Computed values

When Si on Hf's site near the interface of monoclinic HfO2(001) on amorphous SiO2 (0.4 Å into monoclinic HfO2 from interface 2, site bonded to 7 O) is calculated with HSE06 (remark: one site in one model; a metastable level; includes a wider rearrangement of the stack; not converged with the cell's size; this method missed its lab check), the -1/-2 transition energy with respect to the valence-band top of monoclinic HfO2 is 5.12 eV, the (-1/-2) charge-state transition energy measured downward from the bottom of the monoclinic HfO2 conduction band is 0.56 eV, the -1/-2 trap level above the valence band edge of amorphous SiO2 is 5.73 eV and the E_CBM(a-SiO2) − ε(-1/-2) is 1.74 eV.
We ran RPBE on Ru diffusion along the coincidence interface of Cu(111) with Ru(0001) (13:12 interface supercell, azimuthal rotation 16.1°, misfit strain of -2.7% and -2.7% taken up by Ru) (remark: the same calculation in r2SCAN missed its lab check; an idealized interface) and found that its Q along [-101] (formation + migration) is 1.62 eV, its Q along [1-21] (formation + migration) is 1.62 eV, its activation energy in the easiest direction minus the bulk value is -0.58 eV and its lowest grain-boundary diffusion activation energy relative to bulk, including the segregation energy is -0.98 eV.
When Re replacing Mg in orthorhombic ZnMgO2 (Pmc21, No. 26) (ordered structure, atoms exchanged with the bulk elements) is calculated with r2SCAN with HSE06 band edges (remark: an unsure finite-size correction; not checked against measurements), the formation energy (E_F = E_g/2) is 5.08 eV and the lowest-formation-energy charge state at midgap is 3 e.
We ran HSE06 on the complex formed by Y replacing Hf and the Cu interstitial in monoclinic hafnium dioxide (P21/c, No. 14) (charge -1, spin 1/2, about C1 symmetry, nucleus: Y with 7 O at 2.17 to 2.33 Å, part of the defect, 3.39 Å from the atom with the most spin) (remark: hardly checked against measurements for such a metal; this charge is never the stable one; the isotropic part lacks core polarization) and found that its isotropic HFCC of ⁸⁹Y is -0.05 MHz and its anisotropic ⁸⁹Y hyperfine parameter b (A∥ = a + 2b) is -0.06 MHz.
We ran r2SCAN on HfO2 (Pca2₁) doped with Ce at 12.5% of the cation sublattice (ε_xx = ε_yy = +2% referred to the polar phase's (111) plane, this phase's own lowest-energy orientation, one SQS realization, Hf28Ce4O64) (remark: not checked against measurements) and found that its computed bandgap (counting any defect levels) is 2.18 eV.
We ran r2SCAN on r2SCAN+rVV10 geometries on the adsorbed product of the step O-SiHMe(OEt)* + H2O → O-SiHMe(OH)* + EtOH (earlier: SiHMe(OEt)2 binds at O-H and loses OEt as EtOH) on amorphous SiO2 bearing 4.1 OH groups per square nanometer (0.69 nm⁻² coverage) (remark: one small patch, and a learned potential made the glass; the surface is metastable, as it has a lower form; the product may have lower forms) and found that its adsorbate-induced vacuum level shift relative to the adsorbate-free surface is 0.10 eV.
We ran PBE0-D3(BJ)//ωB97X-D3(BJ) on vapor-phase GeH2 insertion into a bond of WF6 producing W(GeH2F)F5 (remark: the same calculation in ωB97M-V missed its lab check on activation energies) and found that its TS enthalpy at 298 K relative to separated reactants (singlet pathway, step 1 of 2) is 11.7 kJ/mol.
We ran r2SCAN on the 13 O atoms (those within 4 Å of the defect) at interstitial H (charge -1; as H on metal; nearest metals Zn at 1.7 Å, Zn at 2.0 Å, In at 2.4 Å, In at 2.8 Å and Ga at 3.6 Å) in amorphous In-Ga-Zn-O (In:Ga:Zn = 2:3:1) (remark: not checked against measurements; a learned potential made the glass; usually not the lowest form at this charge; includes a lasting rearrangement of the glass; without the cell's charged background, about 0.2 eV higher per unit of positive charge) and found that its mean initial-state O 1s core-level shift (CLS) in binding energy vs. the same atoms without the defect is 0.04 eV.
We ran LDA + Kubo-Greenwood on PBEsol geometries on amorphous Zr3Al (melt-quenched, atoms at rest) (remark: the same calculation in r2SCAN missed its lab check on glasses; a learned potential made the glass) and found that its ρ(T → 0) is 143 μΩ-cm.
When a Zn atom (bonded to 4 O; 3.38 Å from the defect) at an O vacancy holding two H (charge 0; as two H on metals; the missing O was bonded to 1 In, 1 Ga and 1 Zn; nearest metals Zn at 1.8 Å, Ga at 2.1 Å, In at 2.6 Å, Ga at 3.1 Å and Ga at 3.2 Å) in amorphous In-Ga-Zn-O (In:Ga:Zn = 1:2:1) is calculated with r2SCAN (remark: such values missed their lab check; a learned potential made the glass), the ⁶⁷Zn quadrupole coupling constant (C_Q) is 43.9 MHz and the electric-field-gradient (EFG) asymmetry η is 0.61.
We ran r2SCAN on an H atom (of a hydroxyl; nearest O at 0.970 and 2.47 Å; its O has In at 2.12 Å (which has 6 O), In at 2.17 Å (5 O)) at interstitial H (charge -1; as a hydroxyl; nearest metals In at 2.6 Å, In at 2.6 Å, Zn at 2.8 Å, In at 2.9 Å and Zn at 3.1 Å) in amorphous In-Ga-Zn-O (In:Ga:Zn = 2:1:2) (remark: such values missed their lab check, which had only other elements; a learned potential made the glass; it may ionize in a larger cell; metals trap two of the electrons, and in HSE06 such forms are almost never as stable as charge +1) and found that its ²H C_Q is 0.289 MHz and its electric-field-gradient (EFG) asymmetry η is 0.05.
We ran HSE06 on Hf on Mg's site in MgZn3Se4 (P-43m) (an ordered alloy) (remark: spin-orbit coupling matters here, and is left out; less sure for a partly filled d or f shell; the host's gap may be too narrow) and found that its (2+/+) charge transition level above the VBM is 1.89 eV and its (2+/+) charge transition level below the CBM is 0.75 eV.